compound; symmetry; system; theory; remark; result
OH-containing amorphous SiO2 (OH/Si molar ratio 1/6, cell composition Si36O75H6); -; one NH3 molecule, one amorphous cell, at the diffusion path's bottleneck, nearest atom 0.6 Å from its center in the gas-free matrix, minimum penetrant–matrix distance H–O 2.01 Å; rev-vdW-DF2 on r2SCAN+rVV10 geometries; "not checked against measurements; the glass is a bond-switching model; what the saddle joins is unconfirmed; the barrier is only a lower bound for its path; a lower path may be missing"; "permeation barrier (highest point on the lowest-barrier path through the glass, relative to the free gas) 0.53 eV; migration barrier from the lowest-energy site to the highest saddle point on the most favorable path through the glass 1.32 eV"
added Ge atom in a-SiCN:H (H content 39 at.%); -; +2 charge state, Fermi level at the middle of the gap, averaged over supercells using the most stable site in each; PBEsol on r2SCAN geometries; "not checked against measurements; the glass is a bond-switching model"; "solution energy referenced to bulk Ge 3.43 eV; E_sol (ref. free Ge atom) -0.72 eV"
clean (111) surface of platinum; -; reaction Mo(C6H6)2 → C12H11Mo* + H* (by C-H scission), 1.07 nm² supercell; optB88-vdW//r2SCAN+rVV10; "r2SCAN+rVV10 missed its lab check on barriers; crowded by its periodic images; its electronic state is in doubt; the adsorbed molecule has a nearly broken bond"; barrier height measured from the adsorbed state 1.38 eV
O vacancy with one H inside, in amorphous InGaO (cation ratio In:Ga = 3:1); -; In–H–In bridge in charge state -1, bonds of 1.70 and 2.03 Å, min. H···O separation 2.30 Å; DFT (r2SCAN); "a learned potential made the glass; this method's wavenumbers just missed their lab check"; "frequency of the highest harmonic H mode 1898 cm-1; q_Bader(H) -0.37 e"
CuAu-ordered Ga0.5Al0.5As; P-4m2; tungsten atom occupying an aluminum lattice site, ordered alloy; DD-RSH-CAM; -; "upper limit of the stable charge-state range 1 e; minimum stable charge state -1 e"
gaseous LiCl; -; name: lithium chloride; B2GP-PLYP-D3(BJ)//ωB97X-D3(BJ); -; adiabatic electron affinity Eea 0.59 eV
decomposition of the HCl adsorbate to Cl and H adatoms on molybdenum (321); -; -; rev-vdW-DF2; "this method missed its lab check; no saddle, as the path falls straight to the products"; "proposed-path barrier height above the adsorbed initial state 0.00 eV; Ea,app along the proposed path (gas-phase reactant as reference) -0.41 eV"
amorphous indium-zinc oxide (5:1 In:Zn); -; "O atom (bonded to 3 In and 1 Zn; 3.83 Å from the defect) at interstitial H (charge +1; as a hydroxyl; nearest metals In at 2.6 Å, In at 2.7 Å, In at 2.9 Å, In at 3.0 Å and In at 3.2 Å)"; LAK on r2SCAN geometries; "such values missed their lab check; a learned potential made the glass"; ¹⁷O quadrupolar coupling constant C_Q 2.06 MHz